1. CsCrCl3 (P21/c): r2SCAN+rVV10 density ρ 3.44 g/cc, E_compound − E_competing phases 37 meV per atom, crystal binding energy relative to isolated atoms 3.54 eV per atom